C₂₀H₁₈B₂N₂O₁₂ (P-1) by r²SCAN+rVV10 → electrons per atom (filled shells, O 2p) 4.8, band centre from the valence band top (filled shells, O 2p) -2.97 eV, electrons per atom (filled shells, N 2p) 3.5, band centre from the valence band top (filled shells, N 2p) -6.27 eV
Mg₄Pt₅Cu (P4/mmm) by r²SCAN → electrons per atom (filled shells, Pt 5d) 9.4, band centre from the Fermi level (filled shells, Pt 5d) -3.17 eV, electrons per atom (filled shells, Cu 3d) 9.7, band centre from the Fermi level (filled shells, Cu 3d) -2.24 eV
MnNiGe (P-62m) by r²SCAN → electrons per atom (filled shells, Ge 4p) 3.4, band centre from the Fermi level (filled shells, Ge 4p) -4.13 eV
Sc₄NiPd (F-43m) by r²SCAN → electrons per atom (filled shells, Sc 3d) 1.9, band centre from the Fermi level (filled shells, Sc 3d) -1.32 eV, electrons per atom (filled shells, Ni 3d) 8.9, band centre from the Fermi level (filled shells, Ni 3d) -2.18 eV, electrons per atom (filled shells, Pd 4d) 9.3, band centre from the Fermi level (filled shells, Pd 4d) -3.34 eV
Mg₂CuIn₈ (P4/mmm) by r²SCAN → electrons per atom (filled shells, Cu 3d) 9.7, band centre from the Fermi level (filled shells, Cu 3d) -3.52 eV, electrons per atom (filled shells, In 5s) 1.3, band centre from the Fermi level (filled shells, In 5s) -5.13 eV, electrons per atom (filled shells, In 5p) 2.1, band centre from the Fermi level (filled shells, In 5p) -3.49 eV
AuSnGeAs (R3m) by r²SCAN+rVV10 → electrons per atom (filled shells, Ge 4s) 1.5, band centre from the Fermi level (filled shells, Ge 4s) -9.27 eV, electrons per atom (filled shells, Ge 4p) 2.5, band centre from the Fermi level (filled shells, Ge 4p) -4.39 eV, electrons per atom (filled shells, As 4s) 1.6, band centre from the Fermi level (filled shells, As 4s) -11.97 eV
BaAuGa (P-6m2) by r²SCAN → electrons per atom (filled shells, Ba 5p) 6.0, band centre from the Fermi level (filled shells, Ba 5p) -13.74 eV, electrons per atom (filled shells, Au 5d) 9.7, band centre from the Fermi level (filled shells, Au 5d) -4.69 eV, electrons per atom (filled shells, Ga 4s) 1.6, band centre from the Fermi level (filled shells, Ga 4s) -5.96 eV
AcSI (R-3m) by r²SCAN+rVV10 → electrons per atom (filled shells, Ac 6d) 1.7, electrons per atom (filled shells, Ac 5f) 0.5, band centre from the valence band top (filled shells, Ac 5f) -2.13 eV, electrons per atom (filled shells, S 3p) 4.6, band centre from the valence band top (filled shells, S 3p) -1.37 eV, electrons per atom (filled shells, I 5p) 5.3
C12H12Cu3N8 (P-1) by r²SCAN+rVV10 → electrons per atom (filled shells, Cu 3d) 9.5, band centre from the valence band top (filled shells, Cu 3d) -1.81 eV, electrons per atom (filled shells, C 2p) 2.7, band centre from the valence band top (filled shells, C 2p) -5.75 eV, electrons per atom (filled shells, N 2p) 3.7, band centre from the valence band top (filled shells, N 2p) -5.52 eV
Pd₂AgGa₂ (P4/mbm) by r²SCAN → electrons per atom (filled shells, Pd 4d) 9.3, band centre from the Fermi level (filled shells, Pd 4d) -3.59 eV, electrons per atom (filled shells, Ag 4d) 9.8, band centre from the Fermi level (filled shells, Ag 4d) -4.97 eV, electrons per atom (filled shells, Ga 4s) 1.1, band centre from the Fermi level (filled shells, Ga 4s) -7.46 eV
La₄MgIn₁₂ (Im-3m) by r²SCAN → electrons per atom (filled shells, La 5d) 2.3, band centre from the Fermi level (filled shells, La 5d) -2.10 eV, electrons per atom (filled shells, La 4f) 0.1, band centre from the Fermi level (filled shells, La 4f) -1.10 eV, electrons per atom (filled shells, In 5s) 1.2, band centre from the Fermi level (filled shells, In 5s) -5.35 eV
Sc2FeSn6 (Cmmm) by r²SCAN → electrons per atom (filled shells, Sc 3d) 1.9, band centre from the Fermi level (filled shells, Sc 3d) -1.66 eV, electrons per atom (filled shells, Fe 3d) 6.8, band centre from the Fermi level (filled shells, Fe 3d) -2.68 eV, electrons per atom (filled shells, Sn 5s) 1.5, band centre from the Fermi level (filled shells, Sn 5s) -7.43 eV